DFT results

compound; space group; case; method; remark; result
the reaction CH3OH* → CH3O* + H* on Al/Sc-terminated Al3Sc(111); -; -; RPBE//rev-vdW-DF2; -; "reaction barrier measured from the adsorbed reactant 0.67 eV; E_TS − E(gas-phase reactant) 0.26 eV"
zinc-blende SiGe; F-43m; H(i), ordered-alloy cell, N↑ − N↓ equivalent to 1 μB with defect charge 0 and 0 μB with defect charge -1; HISS; "one charge is never the lowest (negative U); from an extrapolated curve; such barriers missed their lab check, and real ones can be far lower"; classical activation energy for electron capture at charge 0, from the CC diagram 0.33 eV
bond scission in Mo(NH)F3* to give MoF3* and NH* on a β-Mo2N(001) slab terminated by Mo and N atoms; -; -; harmonic transition-state theory on r2SCAN+rVV10//rev-vdW-DF2; the same calculation in rev-vdW-DF2 missed its lab check on barriers; "log10 k_fwd (s⁻¹) at 200 °C -5.0; log10 k_fwd (s⁻¹) at 300 °C -1.9; log10 k_fwd (s⁻¹) at 400 °C 0.3; log10 of the reverse reaction rate per site in s⁻¹ at unit coverages and 300 °C 3.6"
formation of cyclo[CCH2CH2CHCH(O)CH2CH2CH]* and H* from cyclo[CH(O)CH2CH2CHCHCH2CH2CH]* on the Ir(211) facet; -; -; r2SCAN+rVV10//rev-vdW-DF2; "the same calculation in rev-vdW-DF2 missed its lab check; the top lies below the separated reactants or products"; reaction barrier measured from the adsorbed reactant -0.01 eV
an extra Li atom in amorphous In2O3; -; charge +1, mean over cells; DFT (r2SCAN); a learned potential made the glass; "atoms-in-molecules charge of Li in the pre-migration state 0.88 e; M_tot (initial state of migration) 0 μB; shortest interatomic distance to Li in the initial state of migration 1.82 Å; network deformation energy of the glass in the initial configuration of the diffusion hop 0.95 eV"
amorphous SiO2 with 4.1 OH/nm²; -; band of the O-H stretch of hydrogen-bonded OH bonded to Hf and Si (one mode per cell) at the reacting site before the step O-H* + O-HfCl3* → (O)2HfCl2* + HCl (earlier: HfCl4 binds at O-H and loses Cl as HCl), cell covering 1.5 square nanometres; DFT (PBEsol); "not checked against measurements; one small patch, and a learned potential made the glass"; IR intensity per cell with the field normal to the surface 81 km/mol
gold (Au); -; Pd(Au)-V(Au) pair, most stable configuration on the diffusion path; RPBE; "a rival form or path lies close; the same calculation in PBEsol missed its lab check"; "lowest eigenvalue of the elastic dipole tensor (positive for lattice expansion) -8.5 eV; median of the three elastic dipole tensor eigenvalues (positive when the crystal tends to expand) -8.3 eV; highest principal component of the elastic dipole tensor, P_max (positive for expansion of the host) -8.3 eV"
elementary step CF2C(O)CC(CF3)O* + * → CF3C(O)CC(CF)O* + F* on θ-CuAl2(001) with Al termination; -; -; harmonic transition-state theory on r2SCAN+rVV10//rev-vdW-DF2; "the same calculation in rev-vdW-DF2 missed its lab check on barriers; the surface itself rearranges"; "log10 k_fwd (s⁻¹) at 200 °C 10.2; log10 k_fwd (s⁻¹) at 300 °C 10.6; log10 k_fwd (s⁻¹) at 400 °C 11.0; log10 of the reverse reaction rate per site in s⁻¹ at unit coverages and 300 °C -6.6"